{"formula": "lacunar spinel Mo4GaSe8", "case": "(110)-plane biaxial strain: +2.4%", "xc": "MACE-MPA-0 (machine-learned potential)", "ΔE vs. the undeformed cell [meV per atom]": 9.677, "mean in-plane stress σ∥ (positive = tensile) [GPa]": 2.993}
{"formula": "S1 Se1 Sn2", "case": "isolated sheet, uniaxially strained in-plane by +3.2%, normal to a shortest lattice vector, remaining dimensions unchanged", "xc": "PET-MAD-S 1.6 (machine-learned potential)", "ΔE vs. the undeformed cell [meV per atom]": 2.018, "2D uniaxial stress σ (positive in tension) [N/m]": 0.755}
{"formula": "S1 Se5", "sg": "P1", "case": "ε_[001] = +1%, uniaxial", "xc": "DFT-LDA", "ΔE vs. the undeformed cell [meV per atom]": 0.499, "σ (uniaxial, tension positive) [GPa]": 0.727}
{"formula": "TiWCo4", "sg": "F-43m", "case": "-2% uniaxial strain along [110]", "xc": "EAM (force field)", "ΔE vs. the undeformed cell [meV per atom]": 3.571, "σ (uniaxial, tension positive) [GPa]": -4.487}
{"formula": "Cu1 I1 In1 P1", "sg": "I2_12_12_1", "case": "(100)-plane biaxial strain: -1.5%", "xc": "DFT-LDA", "ΔE vs. the undeformed cell [meV per atom]": 1.969, "mean in-plane stress σ∥ (positive = tensile) [GPa]": -0.833}
{"formula": "SbGa2P2As", "sg": "Imm2", "case": "-1% biaxial strain in the (100) plane", "xc": "PET-OMAD-S (machine-learned potential)", "ΔE vs. the undeformed cell [meV per atom]": 1.825, "mean in-plane stress σ∥ (positive = tensile) [GPa]": -1.312}
{"formula": "zinc blende GaN", "case": "(001)-plane biaxial strain: +1%", "xc": "GFN1-xTB (tight binding)", "ΔE vs. the undeformed cell [meV per atom]": 1.196, "mean in-plane stress σ∥ (positive = tensile) [GPa]": 1.467}
{"formula": "C6 Ta5 Zr1", "sg": "P-3m1", "case": "-3% equibiaxial strain in (0001), other strain components zero", "xc": "PET-OMat-S (machine-learned potential)", "ΔE vs. the undeformed cell [meV per atom]": 48.39, "mean in-plane stress σ∥ (positive = tensile) [GPa]": -24.18}
{"formula": "Ti4C3N", "sg": "Pm-3m", "case": "-1.6% biaxial strain in the (001) plane", "xc": "GFN1-xTB (tight binding)", "ΔE vs. the undeformed cell [meV per atom]": 7.584, "mean in-plane stress σ∥ (positive = tensile) [GPa]": -8.465}
{"formula": "beta-SiC", "case": "(110)-plane biaxial strain: -1.5%", "xc": "Vashishta (force field)", "ΔE vs. the undeformed cell [meV per atom]": 6.627, "mean in-plane stress σ∥ (positive = tensile) [GPa]": -6.916}
{"formula": "willemite-II Si3N4", "case": "ε_[001] = +2%, uniaxial", "xc": "GFN1-xTB (tight binding)", "ΔE vs. the undeformed cell [meV per atom]": 2.548, "σ (uniaxial, tension positive) [GPa]": 3.974}
{"formula": "Hf1 O6 Pb2 Ti1", "sg": "P4mm", "case": "(001)-plane biaxial strain: -1.5%", "xc": "MACE-MPA-0 (machine-learned potential)", "ΔE vs. the undeformed cell [meV per atom]": 3.271, "mean in-plane stress σ∥ (positive = tensile) [GPa]": -2.174}
{"formula": "O3 Si1 Zn1", "sg": "Imm2", "case": "ε_[100] = +1.2%, uniaxial", "xc": "SevenNet-l3i5+D3(BJ) (machine-learned potential)", "ΔE vs. the undeformed cell [meV per atom]": 1.425, "σ (uniaxial, tension positive) [GPa]": 4.273}
{"formula": "Ba1 Ce1 Cl3 N1", "sg": "Ima2", "case": "+3.6% equibiaxial strain in (001), other strain components zero", "xc": "PET-OMat-S (machine-learned potential)", "ΔE vs. the undeformed cell [meV per atom]": 9.830, "mean in-plane stress σ∥ (positive = tensile) [GPa]": 1.306}
{"formula": "Br1 Cl2 Na3", "sg": "P-6m2", "case": "(0001)-plane biaxial strain: +3%", "xc": "DFT (PBEsol)", "ΔE vs. the undeformed cell [meV per atom]": 6.448, "mean in-plane stress σ∥ (positive = tensile) [GPa]": 1.393}
{"formula": "Al3 Co2 Cu1", "sg": "C2/m", "case": "-3.6% equibiaxial strain in (001), other strain components zero", "xc": "PET-OMat-S (machine-learned potential)", "ΔE vs. the undeformed cell [meV per atom]": 34.24, "mean in-plane stress σ∥ (positive = tensile) [GPa]": -13.25}